First-principles data

## isolated neutral Ar–Tc atom pair, lowest electronic state found, unrestricted calculation
scalar-relativistic r2SCAN results
⟨S^2⟩ at 1.2 Å separation: 3.76
⟨S^2⟩ at 1.3 Å separation: 3.77
⟨S^2⟩ at 1.4 Å separation: 3.77
⟨S^2⟩ at 1.5 Å separation: 3.77
⟨S^2⟩ at 1.6 Å separation: 3.77
⟨S^2⟩ at 1.8 Å separation: 3.77

## gas-phase dissociative electron attachment e⁻ + HfBr(NMe2)2 → HfBr(NMe2)⁻ + NMe2
B2GP-PLYP-D3(BJ)//ωB97X-D3(BJ) results
remark: not checked against measurements
thermochemical threshold at 0 K: 3.31 eV

## the reaction Al(C2H5)3Cl* → Al(C2H5)2Cl* + C2H5* on Al-terminated Al3Ti(110)
optB88-vdW//rev-vdW-DF2 results
remark: this method puts whole depositions too far uphill
reaction energy relative to isolated adsorbed species, without coadsorbate interactions: -0.21 eV

## an isolated pair of neutral S and Xe atoms, lowest electronic state found, head-on collision, by centre-of-mass energy
scalar-relativistic PBE0 results
remark: not checked against measurements
minimum internuclear distance at a collision energy of 1 eV: 2.145 Å
minimum internuclear distance at a collision energy of 3 eV: 1.928 Å
minimum internuclear distance at a collision energy of 10 eV: 1.682 Å
minimum internuclear distance at a collision energy of 30 eV: 1.435 Å
minimum internuclear distance at a collision energy of 100 eV: 1.134 Å
minimum internuclear distance at a collision energy of 300 eV: 0.843 Å